Simulation summary

At the rVV10 level, In4SeS3 (Cm) (remark: doubtful: the gap is so narrow that the bands may be inverted) shows a mh* (harmonic average over directions) of 0.103 m₀.
At the rMS-RPBEl level, Cs3Au2Cl2Br3 (I4/mmm) shows a mh* (harmonic average over directions) of 2.165 m₀.
At the DFT (r2SCAN) level, ordered In0.2Al0.8As0.2Sb0.8 (R3m) shows a mh* (harmonic average over directions) of 0.179 m₀.
At the DFT (PBEsol) level, LaInTe2 (R3m) shows a mh* (harmonic average over directions) of 0.231 m₀, a G_VRH of 12.98 GPa, a VRH-averaged elastic modulus E of 34.09 GPa, a C11 of 43.16 GPa and a C12 of 19.99 GPa.
At the LDA+U level, ordered Mg0.2Zn0.8S0.2Te0.8 (I-4) shows a mh* (harmonic average over directions) of 0.293 m₀.
At the WC level, Ba3Mg2CdO6 (C2) (remark: doubtful) shows a mh* (harmonic average over directions) of 3.285 m₀.
According to GLLB-SC, MgTiRhAl (F-43m) (remark: doubtful) has a mh* (harmonic average over directions) of 1.090 m₀.
At the mBEEF level, NaAgS (F-43m) shows a mh* (harmonic average over directions) of 0.426 m₀.
At the DFT (r2SCAN) level, ordered Ba0.5Ca0.5N6 (Pm) (remark: doubtful) shows a mh* (harmonic average over directions) of 6.454 m₀.
According to OFR2, Sn2PtS6 (P-31m) has a mh* (harmonic average over directions) of 1.382 m₀.
According to DFT-LDA, ordered Mg0.5Zn0.5S0.625Se0.375 (P3m1) has a mh* (harmonic average over directions) of 0.436 m₀.
According to DFT (PBEsol), Mg3CdO4 (C2/m) has a mh* (harmonic average over directions) of 1.189 m₀, a G_VRH of 89.77 GPa, a VRH-averaged elastic modulus E of 224.8 GPa, an isotropic Poisson ratio (VRH) of 0.252 and a longitudinal wave velocity of the polycrystalline aggregate of 7.362 km/s.
At the r2SCAN+rVV10 level, RbScZnBr3Cl3 (P1) (remark: doubtful) shows a mh* (harmonic average over directions) of 2.110 m₀.
According to DFT (r2SCAN), RbMgScCl6 (P312) (remark: doubtful) has a mh* (harmonic average over directions) of 3.084 m₀.
According to LDA (VWN), Cu2ZnI2Cl2 (Cmm2) has a mh* (harmonic average over directions) of 0.857 m₀.
At the DFT (PBEsol) level, ordered ScOCl0.5Br0.5 (P4mm) (remark: doubtful) shows a mh* (harmonic average over directions) of 0.934 m₀.
At the DFT (PBEsol) level, Y2SSe2 (Immm) shows a mh* (harmonic average over directions) of 0.386 m₀, a G_VRH of 26.05 GPa, a VRH-averaged elastic modulus E of 66.08 GPa, an isotropic Poisson ratio (VRH) of 0.268 and a longitudinal wave velocity of the polycrystalline aggregate of 4.249 km/s.
According to PBEsol+U, CuMn2InTe4 (I-42m) has a mh* (harmonic average over directions) of 0.333 m₀ and a largest atomic spin magnetic moment of 4.505 μ_B.
At the v2-sregTM level, ordered BaAgAs0.5P0.5 (P-6m2) (remark: doubtful: the gap is so narrow that the bands may be inverted) shows a mh* (harmonic average over directions) of 0.086 m₀.
According to OFR2, Ca2CdO3 (Immm) has a mh* (harmonic average over directions) of 1.141 m₀.
According to TASK, ordered In0.5Al0.5As0.25Sb0.75 (P3m1) has a mh* (harmonic average over directions) of 0.180 m₀.
At the HLE17 level, Al3As2Sb (Pmn21) shows a mh* (harmonic average over directions) of 0.370 m₀.
At the mTASK level, PbCdSe2 (R-3m) shows a mh* (harmonic average over directions) of 0.566 m₀.
According to r2SCAN+D3(BJ), ordered In0.6Ga0.4P0.4Sb0.6 (C2) has a mh* (harmonic average over directions) of 0.097 m₀.